| compound | case | method | remark | result |
|---|---|---|---|---|
| splitting of surface-bound CO2 into surface-bound CO and one oxygen adatom on the (001) face of beta-Mo2N terminated by molybdenum and nitrogen | - | RPBE//rev-vdW-DF2 | not checked against measurements | reaction energy for separately adsorbed reactants and products -0.19 eV |
| Si44N62H26 model of a-SiN:H with 20% hydrogen content | reaction Si-H + CH3OH → Si-OCH3 + H2 of one molecule with one Si-H bond, one site selected for low TS energy, d(Si–H) = 1.47 Å, attacked Si with 1 H and 3 N neighbors, leaving H with 1 Si | r²SCAN+rVV10 | this method missed its lab check on reaction energies; the glass is a bond-switching model | energy change on reaction (starting from the free gas and the empty glass, by-product lost to the gas phase, negative if energetically favoured) -0.96 eV |
| clean AlN(11-20) | reaction Zn (adatom) + Al (top layer) → Zn (top layer) + Al (adatom) (an adatom's exchange into the top layer), 1.07 nm² cell | HSE06-D3(BJ)//r²SCAN+rVV10 | not checked against measurements | E_rxn 2.52 eV; reaction energy to the product at the most stable site found 1.95 eV |
| surface reaction cyclo[C(CCH2)CCHCHCH](ads) → cyclo[C(CCH)CCHCHCH](ads) + H(ads) on NiSi(111) with mixed Ni/Si termination | - | RPBE//rev-vdW-DF2 | not checked against measurements | reaction energy for separately adsorbed reactants and products -0.46 eV |
| reaction CCHCH2O* + O* → CCHCHO* + OH* on the Co(0001) surface | - | rev-vdW-DF2 | not checked against measurements | reaction energy for separately adsorbed reactants and products 0.08 eV |
| dissociation of adsorbed CH3N(C)CH3 into adsorbed CH3N(C)CH2 and H on Rh(111) | - | rev-vdW-DF2 | not checked against measurements | reaction energy for separately adsorbed reactants and products 0.36 eV |
| reaction Si2H6* → 2 SiH3* on Si-terminated tetragonal MoSi2(112) precovered with 16.9 Si per nm² | lateral cell area: 1.24 nm² | RPBE//rev-vdW-DF2 | not checked against measurements; the surface itself rearranges; the layer rearranges into a lower form than its reference; the layer has a lower arrangement that the search missed | reaction energy for separately adsorbed reactants and products -1.74 eV |
| reaction CH3N(CH2)NH2* + O* → CH3N(CH)NH2* + OH* on the Ru(0001) surface | - | optB88-vdW//rev-vdW-DF2 | not checked against measurements | reaction energy for separately adsorbed reactants and products 0.60 eV |
| Pt(CH3)(CO) dissociation into Pt(CH3) and CO on the Si-terminated (011) surface of PtSi (lattice axes b < a < c) | - | r²SCAN+rVV10//rev-vdW-DF2 | this method puts whole depositions too far uphill; a pose with a barely broken bond is lower | reaction energy for separately adsorbed reactants and products 0.76 eV |
| step NiCl2* + H* → NiCl* + HCl* on the Ni-terminated δ-Ni2Si(100) surface (axis setting b < a < c) | - | rev-vdW-DF2 | this method puts whole depositions too far uphill | reaction energy for separately adsorbed reactants and products 0.89 eV |
| dissociation of adsorbed BHF2 into adsorbed BHF and F on Mo(110) | - | rev-vdW-DF2 | not checked against measurements | reaction energy for separately adsorbed reactants and products -0.25 eV |
| decomposition of adsorbed Ni(cyclo[CCHCHCHCH])(CH2CHCH2) to adsorbed Ni(CH2CHCH2) and adsorbed cyclo[CCHCHCHCH] on the Al/Ni termination of NiAl(110) | - | rev-vdW-DF2 | this method puts whole depositions too far uphill | reaction energy for separately adsorbed reactants and products 0.32 eV |